Simulation summary

a free-standing (100) film of 4 cation layers cut from tetragonal (P42/nmc) Hf0.5Zr0.5O2, indexed on a 3.6 × 3.6 × 5.2 Å cell, Hf and Zr in alternate planes, bare | one-shot HSE06 on r2SCAN+rVV10 orbitals and geometries (remark: not checked against measurements) | parent-crystal ΔE vs. bulk monoclinic (P21/c) 125.5 meV per cation